1. As on Si's site near the interface of SiO2 on Si(001) (model 3), 1.6 Å into the amorphous SiO2 from interface 2, at a site bonded to 4 O: DFT-HSE06 (remark: one site in one model; this method missed its lab check; includes rebonding) configuration coordinate displacement ΔQ for the 0/-1 transition 14.8 amu^½ Å
2. otherwise pristine GaAs(001)-(2×4)β2, reaction PH3(g) + Cl* → PH2* + HCl(g) (exchange with a surface group; the molecule's H atom bonds to the surface group's Cl atom, and the rest of the molecule stays on the surface) at a surface Ga atom at the trench's edge, a neighbouring As bears H, 2.55 nm² cell: r2SCAN+rVV10 (remark: not checked against measurements; a higher saddle may lie on the way; the barrier may be largely the molecule's release from another site) activation barrier relative to the adsorbed state 2.10 eV, transition-state energy relative to the separated reactants 1.12 eV, reverse activation barrier measured from the adsorbed final state 0.40 eV
3. Mg+W co-substituted rocksalt GaN (cation-site fractions: 37.5% Mg, 12.5% W), stress-free, one quasi-random Ga24Mg18W6N48 cell: r2SCAN+rVV10 cell volume normalized per cation site 19.76 Å³
4. α-quartz GeO2, Al_Ge-H_i associate, charge 0, C1 symmetry, local vibrational mode: the 3rd highest of 6, in a phonon gap: DFT-r2SCAN modal KE fraction (nearby Ge, lower value of 2) 0.02, angle between the c axis and the displacement of the defect H atom 49 deg
5. amorphous In-Ga-Zn-O (In:Ga:Zn = 4:1:1), In atom (bonded to 5 O; to 6 O without the defect; 2.43 Å from the defect) at an O vacancy (charge 0; the missing O was bonded to 2 In, 1 Ga and 1 Zn; nearest metals Zn at 1.7 Å, Ga at 1.7 Å, In at 2.4 Å, In at 2.4 Å and Ga at 3.3 Å): LAK on r2SCAN geometries (remark: such values missed their lab check, which had only other elements; a learned potential made the glass) ¹¹⁵In quadrupole coupling C_Q (eQV_zz/h) 168 MHz
6. cubic Sc2O3, point defect P_O: r2SCAN with HSE06 band edges (remark: a further charge may be stable; this method missed its lab check) max. stable charge state q 7 e
7. GaN(0001), with NH2 on three in four of the top Ga atoms and NH3 on the rest, etch step *Ga + *NH2 + HCl(g) + H2O(g) → *Ga-Cl + H2O(g) + NH3(g) (HCl turning NH2 into NH3, with H2O as the proton's relay), 1.05 nm² cell: transition-state theory on HSE06-D3(BJ)//r2SCAN+rVV10 (remark: not checked against measurements; the polar slab has an unscreened field; the saddle may be that of another motion) common logarithm of the elementary-step rate constant in s⁻¹ at 25 °C, referenced to an intermediate -5.2, common logarithm of the elementary-step rate constant in s⁻¹ at 250 °C, referenced to an intermediate 3.5, common logarithm of the elementary-step rate constant in s⁻¹ at 600 °C, referenced to an intermediate 8.3
8. non-crystalline Al2O3 on the (-201) plane of beta-phase Ga2O3, O atom (bonded to 2 Al at 1.83 to 1.85 Å and 1 Ga at 2.02 Å; 4.4 Å from the defect's centre; 1.0 Å into the amorphous Al2O3 from the interface) at an O vacancy (charge +2; 0.8 Å into the β-Ga2O3 from the interface) in a stack: HSE06 ΔSCF (remark: atoms' shifts narrowly missed their lab check; one small model of the interface; the glass has partly ordered; includes a wider rearrangement of the stack) O 1s binding energy shift with respect to the same atom without the defect 1.15 eV
9. 4H-SiC (P63mc), Pd on Si's site, 4H polytype, charge -2, spin 1, on the hexagonal site of Si, about C3v symmetry, nucleus: Si with 4 C at 1.83 to 1.90 Å, 3.07 Å from the atom with the most spin, mean of 6 alike: r2SCAN on HSE06 geometries (remark: the ground state is unsure) spin-up minus spin-down electron count in the atom's Voronoi cell 0.023 electrons
10. adsorbate-free Mo(110), band of the C-H stretch of CH bonded to two C and Mo (the lower in wavenumber of 2 such; one mode per cell) at the reacting site after the step aniline → NHPh* + H* (aniline dissociates at a bond to H), 1.1 nm² cell: DFT-PBEsol (remark: not checked against measurements; the product may have lower forms) IIR per cell (E ⊥ surface) 0.0 km/mol
11. Hf diffusion along the Cu(111)/N-terminated TiN(111) coincidence interface, matched at 4:3 surface cells, rotated by 30°, TiN strained by -2.4% and -2.4%: RPBE (remark: the same calculation in r2SCAN missed its lab check; an idealized interface) energy of substitutional Hf relative to the lowest-energy Hf configuration there 0.21 eV, energy of substitutional Hf paired with an Cu-site vacancy, relative to the lowest-energy Hf state there 0.00 eV, relative energy of the Hf interstitial or interstitialcy, referenced to the most stable Hf state there 2.31 eV
12. a single Ru adatom on bare monoclinic HfO2(-111): r2SCAN+rVV10 (remark: this method missed its lab check on metal adatoms; one such structure, met by chance) adsorption energy referenced to the free atom, for the incorporated or reconstructed state -3.305 eV
13. intermediate in the gas-phase ligand metathesis Co(CH2CHCH2)(CO)3 + AlI3 → CoI(CO)3 + Al(CH2CHCH2)I2, singlet, with both the old and the new bonds: PW6B95-D3(BJ)//ωB97X-D3(BJ) (ωB97X-V for some structures) (remark: not checked against measurements) relative enthalpy ΔH at 298 K (isolated reactants taken as zero) -49.9 kJ mol⁻¹
14. interstitial H near the interface of amorphous Al2O3 on ZnO(11-20), 0.8 Å into the ZnO from interface 1, bonded to 1 O at charge +1, bonded to 2 Zn at charge -1: HISS (remark: one site in one model; not converged with the cell's size; its depth differs with its charge; the same calculation in HSE06 missed its lab check) Hubbard U of the defect level, U_eff, with q = 0 as the middle charge state -4.00 eV
15. the aqueous oxidation of the Si-Ge bond of Si(OH)3-GeH3 (a cluster model of SiGe) by H2O2 with HF, 3 further explicit waters, etchant at 1 mol/L, its parts already together, multistep oxidation: ωB97M-V/SMD//B3LYP-D4 (remark: this method missed its lab check; ωB97M-V's barriers for Ge and SiGe are far above those from measured etch rates) gas-phase electronic term ΔE‡_gas of the Gibbs energy of activation at 25 °C 35.2 kJ mol⁻¹, solvation part of ΔG_act (continuum model, T = 25 °C) 10.0 kJ mol⁻¹, zero-point component ΔE_ZPE of the Gibbs activation energy at 25 °C 0.2 kJ mol⁻¹, thermal enthalpy part of the Gibbs energy barrier at 25 °C -3.8 kJ mol⁻¹, activation entropy term −TΔS‡ at 25 °C 59.9 kJ mol⁻¹
16. AlI3 adsorbate on NiAl(100), Al-terminated: detailed balance with unit sticking on r2SCAN+rVV10//rev-vdW-DF2 (remark: the same calculation in rev-vdW-DF2 missed its lab check on binding energies; some starts fell apart, so it may be short-lived) lg(k_des/s⁻¹) at T = 200 °C -16.6, lg(k_des/s⁻¹) at T = 300 °C -10.9, lg(k_des/s⁻¹) at T = 400 °C -6.9
17. bare Ir(111) substrate, ordered monolayer of the alkyne C8H6 (R-C≡CH → RCC* + ½ H2, R = phenyl), 5.24 molecules per nm², 2 per cell: rev-vdW-DF2 (remark: not checked against measurements) substrate workfunction (WF) before SAM deposition 5.78 eV
18. amorphous form of Ga2O3, O atom (bonded to 3 Ga at 1.84 to 1.92 Å), defect-free, quenched sample 5: DFT-r2SCAN (remark: such values missed their lab check; a learned potential made the glass) ¹⁷O quadrupolar coupling constant C_Q 6.45 MHz, quadrupole asymmetry parameter η 0.12
19. polar Pca2₁ Hf0.5Zr0.5O2 containing Ag on 6.25% of cation sites together with compensating O-site vacancies on 4.69% of O sites, stress-free, one quasi-random Hf15Zr15Ag2O61 cell, uniform polarization reversal with oxygen crossing the cation planes, through Pbcm: r2SCAN+rVV10 (remark: this method missed its lab check; real films switch at far lower fields) Ec (intrinsic, max. path slope, forward) 20.8 MV/cm, Ec,int from the path's maximum slope, backward direction 17.0 MV/cm
20. α-cristobalite SiO2(101) surface with 4.9 single silanol groups/nm², reaction O-SiH2(NHtBu)* + HCOOH → O-SiH2(O2CH)* + tBuNH2 (co-reactant's ligand exchange; following O-H* + SiH2(NHtBu)2 → O-SiH2(NHtBu)* + tBuNH2; the grafted Si is bonded to one O of the surface), 1.63 nm² cell: r2SCAN+rVV10 zero-point energy correction to the adsorption energy before reaction 0.04 eV, ZPE contribution to ΔE_rxn (separated products relative to separated reactants) 0.03 eV
21. monoclinic ZrO2, point defect Sc_Zr, charge 0, spin 1/2, about C1 symmetry, nucleus: Zr with 7 O at 2.04 to 2.24 Å, 2.17 Å from the atom with the most spin: PBEsol on HSE06 geometries (remark: a lower, rearranged state exists) quadrupole interaction constant eQV_zz/h for zirconium-91 6.80 MHz, spin-up minus spin-down electron count in the atom's Voronoi cell -0.012 electrons
22. polar Pca2₁ Hf0.5Zr0.5O2 containing Pr on 6.25% of cation sites together with compensating O-site vacancies on 1.56% of O sites, stress-free, one quasi-random Hf15Zr15Pr2O63 cell, uniform polarization reversal through the tetragonal structure: HSE06 on r2SCAN+rVV10 geometries (remark: not checked against measurements; the tetragonal structure is distorted) ferroelectric switching barrier 49.3 meV per formula unit
23. gaseous Fe(chd)(CO)3, name: tricarbonyl(1,3-cyclohexadiene)iron: PBE0-D3(BJ)//ωB97X-D3(BJ) (remark: not checked against measurements; the double hybrid and the other functionals disagree) VIE 7.87 eV, adiabatic ionisation energy 7.27 eV, AEA (anion rearranges) 0.90 eV, VDE of the rearranged anion 2.55 eV
24. amorphous In3GaZn2O8 capped with amorphous HfO2, O atom (bonded to 2 Zn at 1.97 to 2.04 Å, 1 Hf at 2.09 Å and 1 In at 2.17 Å; 2.1 Å from the defect's centre; 1.2 Å into the amorphous In3GaZn2O8 from the interface) at an O vacancy with added NH (charge +6; 0.7 Å into the amorphous In3GaZn2O8 from the interface) in a stack: r2SCAN ΔSCF on HSE06 geometries (remark: atoms' shifts narrowly missed their lab check; one small model of the interface; includes a wider rearrangement of the stack; atoms move off their sites; the passivant doesn't stay bonded at the defect; a lower structure may be missing) ΔEB(O 1s) referenced to the average line position inside the a-In3GaZn2O8 layer without the defect 0.39 eV